First-principles data

When tetragonal KBaBiO4 in I4mm is calculated with r2SCAN+rVV10, the theoretical density is 6.30 g cm⁻³, the ΔE vs. competing phases is -22 meV atom⁻¹ and the atomization energy per atom is 4.34 eV atom⁻¹.
We ran DFT (r2SCAN) on cubic Ca6InAsO2 in Fm-3m and found that its theoretical density is 3.55 g cm⁻³, its atomization energy per atom is 4.12 eV atom⁻¹ and its DOS at the Fermi level is 0.01 per eV per atom.
We ran r2SCAN+rVV10 on cubic Cs3Re3S4I4 in Fm-3m and found that its theoretical density is 5.37 g cm⁻³, its ΔE vs. competing phases is -23 meV atom⁻¹ and its atomization energy per atom is 4.32 eV atom⁻¹.
When tetragonal CsRh2SbAs in I4mm is calculated with DFT (PBE), the theoretical density is 6.69 g cm⁻³, the ΔE vs. competing phases is -6 meV atom⁻¹, the atomization energy per atom is 4.12 eV atom⁻¹ and the DOS at the Fermi level is 0.32 per eV per atom.
When CuGaCl4 in C2221 is calculated with DFT (r2SCAN), the theoretical density is 2.99 g cm⁻³, the ΔE vs. competing phases is 10 meV atom⁻¹ and the atomization energy per atom is 3.07 eV atom⁻¹.
We ran r2SCAN+rVV10 on orthorhombic InBO2 in Cmc21 and found that its theoretical density is 4.52 g cm⁻³, its ΔE vs. competing phases is 165 meV atom⁻¹ and its atomization energy per atom is 5.55 eV atom⁻¹.
We ran DFT (r2SCAN) on orthorhombic Sm2Bi4O9 in Ibam (NM calculation) and found that its theoretical density is 8.14 g cm⁻³.
When monoclinic MgMoO4·H2O in C2/c is calculated with DFT (r2SCAN), the theoretical density is 3.13 g cm⁻³, the ΔE vs. competing phases is 13 meV atom⁻¹ and the atomization energy per atom is 4.92 eV atom⁻¹.
Experimentally, NdInTe3 (hexagonal) has a density of 7.12 g/cm³ (X-ray density). When orthorhombic NdInTe3 in Cmcm is calculated with DFT (r2SCAN), the theoretical density is 6.70 g cm⁻³, the ΔE vs. competing phases is 57 meV atom⁻¹ and the DOS at the Fermi level is 0.01 per eV per atom.
Measurements on Nd4O4Se3 (Amm2) find a density of 6.86 g/cm³ (X-ray density). We ran DFT (r2SCAN) on orthorhombic Nd4O4Se3 in Amm2 and found that its theoretical density is 6.60 g cm⁻³ and its ΔE vs. competing phases is -21 meV atom⁻¹.
When MoN2 in P63/mmc is calculated with DFT (r2SCAN), the theoretical density is 7.27 g cm⁻³, the ΔE vs. competing phases is 32 meV atom⁻¹ and the atomization energy per atom is 5.48 eV atom⁻¹.
We ran r2SCAN+rVV10 on UO2(SeO3) in P21/m and found that its theoretical density is 6.36 g cm⁻³, its ΔE vs. competing phases is -28 meV atom⁻¹ and its atomization energy per atom is 5.51 eV atom⁻¹.
As measured, Li2S (Fm-3m) has a density of 1.66 g/cm³ (given as specific gravity) and a cohesive energy of 247.9 kcal/mol (experimental atomization energy per formula unit). When antifluorite Li2S in Fm-3m is calculated with r2SCAN+rVV10, the theoretical density is 1.67 g cm⁻³ and the atomization energy per atom is 3.62 eV atom⁻¹.
We ran rev-vdW-DF2 on rhombohedral ArTl2BaO2 in R-3m and found that its theoretical density is 6.37 g cm⁻³ and its ΔE vs. competing phases is 21 meV atom⁻¹.
When BiIrWO6 in P21/c is calculated with DFT (r2SCAN), the theoretical density is 9.93 g cm⁻³, the ΔE vs. competing phases is 79 meV atom⁻¹ and the atomization energy per atom is 5.42 eV atom⁻¹.
When monoclinic InIrV2O8 in C2/m is calculated with DFT (r2SCAN), the theoretical density is 5.77 g cm⁻³, the ΔE vs. competing phases is 13 meV atom⁻¹ and the atomization energy per atom is 5.49 eV atom⁻¹.
Measurements on ZnO (P63mc) find a cohesive energy of 3.78 eV per atom (printed per chemical bond, four bonds per atom pair). Measurements on ZnO (phase not stated) find a density of 5606 kg/m³, or 5.606 g/cm³ (hexagonal). When B3 ZnO is calculated with r2SCAN+rVV10, the theoretical density is 5.78 g cm⁻³, the ΔE vs. competing phases is 9 meV atom⁻¹ and the atomization energy per atom is 3.92 eV atom⁻¹.
When Cs2Cu9Se6 in P2/m is calculated with DFT (r2SCAN), the theoretical density is 5.90 g cm⁻³, the ΔE vs. competing phases is 1 meV atom⁻¹, the atomization energy per atom is 3.49 eV atom⁻¹ and the DOS at the Fermi level is 0.30 per eV per atom.
When tetragonal CuGa5Se8 in P-42m is calculated with r2SCAN+rVV10, the theoretical density is 5.29 g cm⁻³, the ΔE vs. competing phases is 0 meV atom⁻¹ and the atomization energy per atom is 3.58 eV atom⁻¹.
We ran r2SCAN+rVV10 on monoclinic CsSbO2 in C2/c and found that its theoretical density is 5.16 g cm⁻³, its ΔE vs. competing phases is -44 meV atom⁻¹ and its atomization energy per atom is 4.00 eV atom⁻¹.
When rhombohedral Ba5Pt3Sb in R3m is calculated with r2SCAN+rVV10, the theoretical density is 6.86 g cm⁻³, the atomization energy per atom is 4.37 eV atom⁻¹ and the DOS at the Fermi level is 0.674 per eV per atom.
When rhombohedral BaTa2O3(AsO4)2 in R32 is calculated with DFT (r2SCAN), the theoretical density is 6.16 g cm⁻³, the ΔE vs. competing phases is 20 meV atom⁻¹ and the atomization energy per atom is 5.87 eV atom⁻¹.
We ran DFT (r2SCAN) on monoclinic Na5Lu6AuS12 in C2 and found that its theoretical density is 5.46 g cm⁻³, its ΔE vs. competing phases is 28 meV atom⁻¹ and its atomization energy per atom is 4.90 eV atom⁻¹.
We ran r2SCAN+rVV10 on cubic GaI in Fm-3m and found that its theoretical density is 4.75 g cm⁻³ and its atomization energy per atom is 2.50 eV atom⁻¹.